Computed values

We ran DFT (r2SCAN) on oxygen vacancy (V_O) close to the interface between amorphous Al2O3 and amorphous InGa3Zn2O8 (2.8 Å into the amorphous InGa3Zn2O8 from interface 2, at a site bonded to 3 Ga + 1 Zn) (remark: one site in one model; shallow levels aren't counted; a lower structure may be missing) and found that its stable charge across the gap of amorphous InGa3Zn2O8 is 2 e.
We ran DFT (r2SCAN) on an In atom (bonded to 6 O; 3.98 Å from the defect) at an O vacancy (charge 0; the missing O was bonded to 3 In and 1 Ga; nearest metals In at 1.7 Å, Ga at 1.8 Å, In at 2.4 Å, In at 2.6 Å and Zn at 3.3 Å) in InGaZnO4 (amorphous, low density, 5.53 g/cm³) (remark: not checked against measurements; a learned potential made the glass; with the core hole its sign may differ) and found that its initial-state In 1s binding-energy shift (relative to its element's mean in the defect-free film) is -0.24 eV and its initial-state In 1s binding-energy shift (relative to the same atom without the defect) is 0.01 eV.